## clean Rh(111), ordered monolayer of the carboxylic acid C12H24O2 (R-COOH → RCOO* + ½ H2, R = undecyl), grafting density 4.02 molecules/nm², 1 per simulation cell
rev-vdW-DF2 results
remark: not checked against measurements
reaction energy per molecule relative to the uncoated surface and gas-phase molecules (negative = favorable): -1.70 eV
grafting energy per unit area from the vapour onto the ungrafted surface (negative = favourable): -6.8 eV/nm²
WF of the uncoated surface: 5.47 eV

## polar orthorhombic (Pca21) Hf0.5Zr0.5O2 with Tb on 18.8% of the cation sites and compensating vacancies on 4.69% of the O sites, stress-free, one quasi-random Hf13Zr13Tb6O61 cell, single domain, axis 1 the long one and 3 along the polarization as counted from fluorite
HSE results
remark: not checked against measurements; the polar phase is strongly distorted; a more distorted form of the stress-free polar phase is lower
d33 piezoelectric coefficient: -0.5 pm/V
d31 piezoelectric coefficient: 0.7 pm/V
d32 piezoelectric coefficient: -1.1 pm/V
d15 piezoelectric coefficient: 0.1 pm/V
d24 piezoelectric coefficient: 9.2 pm/V
film piezoelectric modulus d33,f under substrate clamping, along c: -0.75 pm/V

## otherwise clean Si(001)-2×1 with rebonded SB steps, reaction GeH3* → GeH2* + H* (decomposition of an adsorbed fragment; the group's H moves to a surface Si atom that is two bonds from its site, and its Ge atom bonds to a surface Si atom that is bonded to its site) at two neighbouring rebonded atoms at a step's foot (Si-GeH3 and Si-H), 4.73 nm² cell
rev-vdW-DF2//r2SCAN+rVV10 results
remark: not checked against measurements; a bare dimer is flat rather than buckled in some state; a structure isn't fully relaxed; its electronic state is in doubt; the steps were kept buckled, though a level form with spins is lower in some methods
reaction energy into the product at the optimal site identified: -0.06 eV

## vacancy of Mo beside O on Se's site in free-standing monolayer 2H-MoSe2
rev-vdW-DF2 results
remark: such values missed their lab check
(2-/-) defect level above the top of the valence band: 1.78 eV
(2-/-) defect level below the bottom of the conduction band: -0.28 eV
position of the -1/-2 defect transition level relative to E<sub>vac</sub>: -3.76 eV

## amorphous In-Ga-O with In:Ga = 2:1, O atom (neighbours In at 2.04 Å (which has 4 O), In at 2.14 Å (6 O), In at 2.22 Å (6 O)), quenched configuration 6, free of defects, after an energy-lowering rearrangement, broadening width 1 eV, measured ZnO peak used as the energy calibration standard
r2SCAN with half a core hole results
remark: not checked against measurements; a learned potential made the glass
absolute height of the 1st of 3 peaks in the oxygen K-edge absorption spectrum: 1.26 Mb
O K-edge absorption cross section at the 2nd of 3 peaks: 0.91 Mb
σ<sub>peak</sub> (O K-edge XAS, peak 3 of 3): 0.51 Mb

## *SiH(CH<sub>3</sub>)<sub>3</sub> → *Si(CH<sub>3</sub>)<sub>3</sub> + *H over Pt(111)
r2SCAN+rVV10//rev-vdW-DF2 results
remark: not checked against measurements
reaction energy for separately adsorbed reactants and products: -1.80 eV

## bixbyite In2O3 [Ia-3], La on In's site, C2-symmetric In site, charge +2, no free-carrier scattering
r2SCAN + T-matrix and Boltzmann transport results
remark: this method missed its lab check on dopants that give free carriers; the defect's scattering is probably a little low; rough, as an atom is too loosely held to be harmonic
defect concentration at which κ<sub>latt</sub>(300 K) is 10% below its defect-free value: 6.8e+18 cm⁻³
defect concentration at which κ<sub>latt</sub>(300 K) is 50% below its defect-free value: 1.3e+20 cm⁻³

## α-quartz silica [P3<sub>2</sub>21, No. 154], C<sub>Si</sub>-Na<sub>i</sub> associate, charge 0, spin 1/2, about C1 symmetry, nucleus: O with 1 C at 1.32 Å and 1 Si at 1.61 Å, 1.32 Å from the atom with the most spin
PBEsol on HSE06 geometries results
¹⁷O A<sub>iso</sub>: -84.5 MHz
electron–nuclear dipolar coupling constant T for ¹⁷O (A∥ = A<sub>iso</sub> + 2T): -15.2 MHz
¹⁷O nuclear quadrupole coupling e²Qq/h: -9.73 MHz
Voronoi spin population of the atom: 0.100 electrons

## F-terminated Si<sub>0.5</sub>Ge<sub>0.5</sub>(100)-(2×1) with one F per dimer atom, etch step (*Si)GeF3 + HF(g) → *SiH + GeF4(g) (HF breaking the last Ge-Si back bond; once the site has reacted with 2 F2), at the Ge that starts bonded to F at 1.70, F at 1.76, F at 1.76, F at 2.27 and Si at 2.37 Å, whose 2.37 Å bond breaks, 1.22 nm² cell
r2SCAN+rVV10 results
remark: not checked against measurements; may include the relief of strain in an etched pit; one random arrangement of the alloy; other bonds change too
reaction energy from separated reactants to separated products: 0.29 eV
ΔE (separated reactants → adsorbed products): -0.26 eV
desorption energy of the gas-phase product: 0.55 eV

## KNbO<sub>3</sub> in its perovskite form, epitaxial (110) film, 0% in-plane biaxial strain, R3m symmetry, axes a<sub>pc</sub> ≤ b<sub>pc</sub>
PBEsol on r2SCAN+rVV10 geometries results
remark: not checked against measurements; one mode may be slightly unstable
mean Z*<sub>aa</sub>(K): 1.16 e
average K Born charge Z* parallel to b: 1.16 e
mean Z*<sub>cc</sub>(K): 1.16 e
mean Z*<sub>aa</sub>(Nb): 7.93 e
average Nb Born charge Z* parallel to b: 7.93 e
mean Z*<sub>cc</sub>(Nb): 7.95 e

## rutile tin dioxide [P4<sub>2</sub>/mnm, No. 136], In<sub>Sn</sub>-In<sub>Sn</sub> associate, charge 0, spin 1, about Cs symmetry, nucleus: In with 6 O at 2.07 to 2.23 Å, part of the defect, 2.23 Å from the atom with the most spin
r2SCAN on HSE06 geometries results
remark: the isotropic part lacks core polarization
isotropic hyperfine coupling constant a<sub>iso</sub> for ¹¹⁵In: -38.0 MHz
b(¹¹⁵In) (A∥ = a + 2b): -0.81 MHz

## ordered Hf<sub>0.5</sub>Zr<sub>0.5</sub>O<sub>2</sub> [Pc, No. 7], Al<sub>Hf</sub>-F<sub>O</sub> associate, polar orthorhombic phase, Hf and Zr in alternate (001) planes, charge -1, spin 1/2, on the O site with 2 Hf and 1 Zr at a mean 2.11 Å, about C1 symmetry, nucleus: Al with 5 O at 1.89 to 2.00 Å and 1 F at 1.93 Å, part of the defect, 4.05 Å from the atom with the most spin
HSE results
²⁷Al quadrupolar coupling constant: 4.56 MHz
asymmetry parameter of the electric-field-gradient (EFG) tensor: 0.50
Voronoi spin population of the atom: 0.000 electrons